Formula	Space group	System	Method	Result
YZr4Ru5	P4/mmm	(110) surface, 9.2 Å film	r2SCAN	average distance from each atom to its closest neighbor 2.721 Å; film thickness measured between the outermost atomic centers 7.504 Å; shortest interatomic distance 2.620 Å
AgNbSe3	Cmcm, #63	(100) surface plane, 6.9 Å film	r2SCAN	average distance from each atom to its closest neighbor 2.547 Å; film thickness measured between the outermost atomic centers 5.940 Å; shortest interatomic distance 2.367 Å
Y2Pd2In	P4/mbm	(100) surface, 15.3 Å film	r2SCAN	average distance from each atom to its closest neighbor 2.854 Å; film thickness measured between the outermost atomic centers 13.84 Å; shortest interatomic distance 2.791 Å
Sr8Ag	I4/mmm, #139	(001) surface plane, 6.6 Å film	r2SCAN	average distance from each atom to its closest neighbor 3.740 Å; film thickness measured between the outermost atomic centers 5.349 Å; shortest interatomic distance 2.782 Å
NaLiBe2P2	P-3m1, #164	(11-20) surface plane, 7.3 Å film	PBEsol	average distance from each atom to its closest neighbor 2.299 Å; film thickness measured between the outermost atomic centers 5.661 Å; shortest interatomic distance 2.076 Å
Ga5PAs2Sb2	Cm, #8	(010) surface plane, 4.1 Å film	r2SCAN	average distance from each atom to its closest neighbor 2.404 Å; film thickness measured between the outermost atomic centers 3.296 Å; shortest interatomic distance 2.287 Å
Cs2TeI4	I4/mmm	(101) surface, 12.9 Å film	HSE06	average distance from each atom to its closest neighbor 3.248 Å; film thickness measured between the outermost atomic centers 9.985 Å; shortest interatomic distance 2.951 Å
NbRh5In4	P4/mmm	(101) surface, 11.9 Å film	r2SCAN	average distance from each atom to its closest neighbor 2.683 Å; film thickness measured between the outermost atomic centers 11.68 Å; shortest interatomic distance 2.489 Å
BeZn2Te3	Imm2, #44	(100) surface plane, 8.4 Å film	HSE06	average distance from each atom to its closest neighbor 2.478 Å; film thickness measured between the outermost atomic centers 6.769 Å; shortest interatomic distance 2.374 Å
Ti4C2SSe	P-6m2	(11-20) surface, 8.0 Å film	r2SCAN	average distance from each atom to its closest neighbor 2.181 Å; film thickness measured between the outermost atomic centers 7.720 Å; shortest interatomic distance 2.047 Å
Y2AsSb	-	(11-20)-oriented film, about 8 Å thick (on the ordered crystal's own axes), with Lu for the outermost Y	PBEsol	average distance from each atom to its closest neighbor 2.814 Å; z_max − z_min of the atomic positions 6.465 Å; dNN between a substituted site and the rest of the film 2.752 Å
YScRuAg	P4mm	(110) surface, 7.0 Å film	r2SCAN	average distance from each atom to its closest neighbor 2.765 Å; film thickness measured between the outermost atomic centers 5.090 Å; shortest interatomic distance 2.565 Å
ScAu5	-	(010) film, about 8 Å thick, with Pt for the outermost Au	PBEsol	average distance from each atom to its closest neighbor 2.723 Å; z_max − z_min of the atomic positions 6.024 Å; dNN between a substituted site and the rest of the film 2.656 Å
YScRhPt	P4mm, #99	(110) surface plane, 4.7 Å film	r2SCAN	average distance from each atom to its closest neighbor 2.638 Å; film thickness measured between the outermost atomic centers 2.573 Å; shortest interatomic distance 2.544 Å
Sr4Bi2O	I4mm, #107	(100) surface plane, 12.4 Å film	r2SCAN	average distance from each atom to its closest neighbor 2.825 Å; film thickness measured between the outermost atomic centers 10.66 Å; shortest interatomic distance 2.454 Å
Pt4Pd3Sb	I4/mmm, #139	(100) surface plane, 4.0 Å film	r2SCAN	average distance from each atom to its closest neighbor 2.701 Å; film thickness measured between the outermost atomic centers 2.129 Å; shortest interatomic distance 2.669 Å
Sc2PAs	R-3m, #166	(11-20) surface plane, 5.6 Å film	r2SCAN	average distance from each atom to its closest neighbor 2.638 Å; film thickness measured between the outermost atomic centers 4.153 Å; shortest interatomic distance 2.567 Å
Zn2Sn2GeO8	C2/m, #12	(100) surface plane, 10.4 Å film	PBEsol	average distance from each atom to its closest neighbor 1.939 Å; film thickness measured between the outermost atomic centers 8.716 Å; shortest interatomic distance 1.873 Å
Co2TeO3Cl2	P21/m	sheet, 1 layer	r2SCAN+rVV10	average distance from each atom to its closest neighbor 2.019 Å; z_max − z_min of the atomic positions 8.539 Å; lattice parameter along the a axis 4.954 Å; lattice parameter b 6.443 Å
MgCu2O3	Pmmn	(010) surface, 14.0 Å film	PBEsol	average distance from each atom to its closest neighbor 1.958 Å; film thickness measured between the outermost atomic centers 12.15 Å; shortest interatomic distance 1.895 Å
SrIn8	I4/mmm, #139	(100) surface plane, 19.6 Å film	r2SCAN	average distance from each atom to its closest neighbor 3.093 Å; shortest interatomic distance 2.923 Å
HfPtAl	P-62m, #189	(10-10) surface plane, 12.3 Å film	r2SCAN	average distance from each atom to its closest neighbor 2.630 Å; film thickness measured between the outermost atomic centers 10.60 Å; shortest interatomic distance 2.548 Å
Ag3Sn	-	(0001)-oriented film, about 7 Å thick, with Bi for the outermost Sn	PBEsol	average distance from each atom to its closest neighbor 2.900 Å; z_max − z_min of the atomic positions 5.489 Å; dNN between a substituted site and the rest of the film 2.999 Å
dicalcium plumbide	Pnma, #62	(100) surface plane, 14.7 Å film	PBEsol	average distance from each atom to its closest neighbor 3.191 Å; film thickness measured between the outermost atomic centers 14.14 Å; shortest interatomic distance 3.100 Å